Calculated properties

* wurtzite GaN, nitrogen-site arsenic next to a nitrogen vacancy defect (As_{N}–v_{N}), charge 0, spin 1/2, about Cs symmetry, nucleus: Ga with 4 N at 1.92 to 1.94 Å, 6.19 Å from the atom with the most spin: HSE06 (remark: the isotropic part lacks core polarization) isotropic ⁶⁹Ga hyperfine coupling a 56.5 MHz, axial ⁶⁹Ga hyperfine coupling b (A∥ = a + 2b) 4.95 MHz